When tetragonal BaLa2CoS5 (I4/mcm) is calculated with r²SCAN, the average Ba vibrational frequency ωav is 71 cm-1, the average La vibrational frequency ωav is 109 cm-1, the average Co vibrational frequency ωav is 185 cm-1 and the average S vibrational frequency ωav is 208 cm-1.

We ran r2SCAN+U on orthorhombic SrNi2Fe(PO4)3 (Imma) and found that its average Sr vibrational frequency ωav is 121 cm-1, its average Ni vibrational frequency ωav is 220 cm-1, its average Fe vibrational frequency ωav is 260 cm-1, its average P vibrational frequency ωav is 639 cm-1 and its average O vibrational frequency ωav is 519 cm-1.

When Sr2MnZrS5 (Cmc21) is calculated with r²SCAN, the average Sr vibrational frequency ωav is 109 cm-1, the average Mn vibrational frequency ωav is 163 cm-1, the average Zr vibrational frequency ωav is 145 cm-1 and the average S vibrational frequency ωav is 226 cm-1.

When monoclinic CuSeF (C2/m) is calculated with r2SCAN+rVV10, the average Cu vibrational frequency ωav is 158 cm-1, the average Se vibrational frequency ωav is 148 cm-1 and the average F vibrational frequency ωav is 235 cm-1.

We ran r²SCAN on CaAl2Se2S2 (Cccm) and found that its average Ca vibrational frequency ωav is 127 cm-1, its average Al vibrational frequency ωav is 323 cm-1, its average Se vibrational frequency ωav is 145 cm-1 and its average S vibrational frequency ωav is 243 cm-1.

When monoclinic HgC4N3H5Cl2 (P21/m) is calculated with r2SCAN+rVV10, the average Hg vibrational frequency ωav is 65 cm-1, the average C vibrational frequency ωav is 876 cm-1, the average N vibrational frequency ωav is 688 cm-1, the average H vibrational frequency ωav is 1681 cm-1 and the average Cl vibrational frequency ωav is 151 cm-1.

We ran r²SCAN on monoclinic La2ScGaO6 (P21/c) and found that its average La vibrational frequency ωav is 129 cm-1, its average Sc vibrational frequency ωav is 312 cm-1, its average Ga vibrational frequency ωav is 234 cm-1 and its average O vibrational frequency ωav is 390 cm-1.

When orthorhombic CsPrHgSe3 (Cmcm) is calculated with r2SCAN+rVV10, the average Cs vibrational frequency ωav is 55 cm-1, the average Pr vibrational frequency ωav is 100 cm-1, the average Hg vibrational frequency ωav is 65 cm-1 and the average Se vibrational frequency ωav is 129 cm-1.